Computed values

## K3Ta2PO9 in P-3m1
GGA-PBEsol results
modulus of rigidity (Hill average): 143.2 GPa
Young's modulus E in the Hill approximation: 350.4 GPa
elastic constant C11: 397.6 GPa
elastic constant C12: 114.5 GPa
elastic constant C13: 120.1 GPa

## cubic TiCu3 in Pm-3m
SevenNet-0 (machine-learned potential) results
modulus of rigidity (Hill average): 20.24 GPa
Young's modulus E in the Hill approximation: 56.27 GPa
elastic constant C11: 113.1 GPa
elastic constant C12: 71.97 GPa
elastic constant C44: 20.03 GPa
Poisson's ratio (Voigt–Reuss–Hill average): 0.391

## double perovskite strontium aluminum tantalate, 2.5 GPa
GGA-PBEsol results
modulus of rigidity (Hill average): 119.7 GPa
Young's modulus E in the Hill approximation: 298.0 GPa
elastic constant C11: 344.0 GPa
elastic constant C12: 119.9 GPa
elastic constant C44: 125.1 GPa

## trigonal CdSiTeO6 in P312
GGA-PBEsol results
modulus of rigidity (Hill average): 62.76 GPa
Young's modulus E in the Hill approximation: 163.9 GPa
elastic constant C11: 321.4 GPa
elastic constant C12: 143.5 GPa
elastic constant C13: 72.35 GPa

## CsRbThSrS4 in P2/m
GGA-PBEsol results
modulus of rigidity (Hill average): 21.94 GPa
Young's modulus E in the Hill approximation: 55.43 GPa
Poisson's ratio (Voigt–Reuss–Hill average): 0.263
speed of sound (longitudinal, polycrystalline): 3.876 km/s
vt (polycrystal): 2.197 km/s

## cubic ZrZn7 in Fm-3m
PET-MAD-S 1.6 (machine-learned potential) results
modulus of rigidity (Hill average): 17.41 GPa
Young's modulus E in the Hill approximation: 48.67 GPa
elastic constant C11: 85.94 GPa
elastic constant C12: 75.87 GPa
elastic constant C44: 37.24 GPa
Poisson's ratio (Voigt–Reuss–Hill average): 0.398

## tetragonal RbKCa2P2 in P4mm
PET-OMat-S (machine-learned potential) results
modulus of rigidity (Hill average): 10.30 GPa
Young's modulus E in the Hill approximation: 26.92 GPa
elastic constant C11: 46.92 GPa
elastic constant C12: 5.52 GPa
elastic constant C13: 16.49 GPa
elastic constant C33: 38.55 GPa

## SrCa2Se3 in P-3m1
MACE-MPA-0+D3(BJ) (machine-learned potential) results
modulus of rigidity (Hill average): 33.52 GPa
Young's modulus E in the Hill approximation: 82.88 GPa
elastic constant C11: 94.34 GPa
elastic constant C12: 27.92 GPa
elastic constant C13: 34.88 GPa
elastic constant C33: 87.37 GPa

## monoclinic Na2AcYTe4 in P2/m
PET-OMat-S (machine-learned potential) results
modulus of rigidity (Hill average): 14.81 GPa
Young's modulus E in the Hill approximation: 37.43 GPa
maximum phonon frequency at Γ (simulation cell): 161.4 cm^-1
Poisson's ratio (Voigt–Reuss–Hill average): 0.264
speed of sound (longitudinal, polycrystalline): 2.981 km/s
vt (polycrystal): 1.689 km/s

## rhombohedral ordered HgS0.6Se0.4 in R3m
PET-MAD-S 1.6 (machine-learned potential) results
modulus of rigidity (Hill average): 13.20 GPa
Young's modulus E in the Hill approximation: 36.40 GPa
elastic constant C11: 68.93 GPa
elastic constant C12: 44.23 GPa
elastic constant C13: 36.21 GPa
elastic constant C33: 81.55 GPa

## AlB4N5 in I-4m2
GFN1-xTB (tight binding) results
modulus of rigidity (Hill average): 222.5 GPa
Young's modulus E in the Hill approximation: 534.2 GPa
elastic constant C11: 669.8 GPa
elastic constant C12: 65.26 GPa
elastic constant C13: 165.0 GPa

## GaAlB2P4 in Amm2
MACE-MPA-0+D3(BJ) (machine-learned potential) results
modulus of rigidity (Hill average): 46.99 GPa
Young's modulus E in the Hill approximation: 121.2 GPa
Poisson's ratio (Voigt–Reuss–Hill average): 0.289
HV (empirical estimate): 7.096 GPa
speed of sound (longitudinal, polycrystalline): 6.887 km/s
vt (polycrystal): 3.751 km/s

## MoSiSb in P4/nmm
PET-MAD-S 1.6 (machine-learned potential) results
modulus of rigidity (Hill average): 66.31 GPa
Young's modulus E in the Hill approximation: 171.2 GPa
elastic constant C11: 204.6 GPa
elastic constant C12: 143.2 GPa
elastic constant C13: 91.71 GPa
elastic constant C33: 182.1 GPa

## orthorhombic Ge4SSe2Te in Cmmm
GGA-PBEsol results
modulus of rigidity (Hill average): 47.14 GPa
Young's modulus E in the Hill approximation: 113.7 GPa
Poisson's ratio (Voigt–Reuss–Hill average): 0.205
speed of sound (longitudinal, polycrystalline): 4.692 km/s
vt (polycrystal): 2.857 km/s
θD from elastic constants: 336.1 K

## Cu3PS4 in P-43m
PET-OMAD-S (machine-learned potential) results
modulus of rigidity (Hill average): 33.53 GPa
Young's modulus E in the Hill approximation: 89.89 GPa
elastic constant C11: 121.2 GPa
elastic constant C12: 80.39 GPa
elastic constant C44: 46.74 GPa
Poisson's ratio (Voigt–Reuss–Hill average): 0.341

## tetragonal HfTiN2O in I4mm
SevenNet-0 (machine-learned potential) results
modulus of rigidity (Hill average): 24.50 GPa
Young's modulus E in the Hill approximation: 69.35 GPa
elastic constant C11: 153.2 GPa
elastic constant C12: 138.1 GPa
elastic constant C13: 110.0 GPa
elastic constant C33: 208.4 GPa

## Hf4RuCo in I422
PET-OMat-S (machine-learned potential) results
modulus of rigidity (Hill average): 15.14 GPa
Young's modulus E in the Hill approximation: 43.67 GPa
elastic constant C11: 177.5 GPa
elastic constant C12: 142.8 GPa
elastic constant C13: 93.13 GPa
elastic constant C33: 150.8 GPa

## hexagonal Sc2NbB6 in P6/mmm
PET-OMAD-S (machine-learned potential) results
modulus of rigidity (Hill average): 202.4 GPa
Young's modulus E in the Hill approximation: 455.1 GPa
elastic constant C11: 515.5 GPa
elastic constant C12: 34.52 GPa
elastic constant C13: 98.67 GPa
elastic constant C33: 336.8 GPa

## cubic TaNb3Co4Ge4 in P-43m
GGA-PBEsol results
modulus of rigidity (Hill average): 106.9 GPa
Young's modulus E in the Hill approximation: 272.4 GPa
maximum phonon frequency at Γ (simulation cell): 313.9 cm^-1
alloy formation enthalpy from the F-43m parent compounds NbCoGe and TaCoGe: -0.308 meV per atom
Poisson's ratio (Voigt–Reuss–Hill average): 0.274
speed of sound (longitudinal, polycrystalline): 6.136 km/s

## NaCaAsO4 in I-4
GGA-PBEsol results
modulus of rigidity (Hill average): 11.10 GPa
Young's modulus E in the Hill approximation: 30.33 GPa
elastic constant C11: 63.50 GPa
elastic constant C12: 34.85 GPa
elastic constant C13: 30.16 GPa

## tetragonal V4Pd in I4/mmm
PET-MAD-S 1.6 (machine-learned potential) results
modulus of rigidity (Hill average): 46.07 GPa
Young's modulus E in the Hill approximation: 126.3 GPa
elastic constant C11: 222.4 GPa
elastic constant C12: 127.8 GPa
elastic constant C13: 132.2 GPa
elastic constant C33: 231.8 GPa

## monoclinic ordered GaP0.4As0.6 in C2
SevenNet-0 (machine-learned potential) results
modulus of rigidity (Hill average): 29.87 GPa
Young's modulus E in the Hill approximation: 78.00 GPa
Poisson's ratio (Voigt–Reuss–Hill average): 0.306
HV (empirical estimate): 4.510 GPa
speed of sound (longitudinal, polycrystalline): 4.770 km/s
vt (polycrystal): 2.523 km/s

## tetragonal Zr8Fe3Ni in P422
MACE-MPA-0 (machine-learned potential) results
modulus of rigidity (Hill average): 21.08 GPa
Young's modulus E in the Hill approximation: 59.56 GPa
maximum phonon frequency at Γ (simulation cell): 230.6 cm^-1
alloy formation enthalpy from the I4/mcm parent compounds Zr2Ni and Zr2Fe: 0.965 meV per atom
Poisson's ratio (Voigt–Reuss–Hill average): 0.413
speed of sound (longitudinal, polycrystalline): 4.470 km/s

## GaAl2PAs2 in I-4m2
PET-MAD-S 1.6 (machine-learned potential) results
modulus of rigidity (Hill average): 42.13 GPa
Young's modulus E in the Hill approximation: 105.2 GPa
elastic constant C11: 134.2 GPa
elastic constant C12: 24.09 GPa
elastic constant C13: 50.73 GPa
elastic constant C33: 107.1 GPa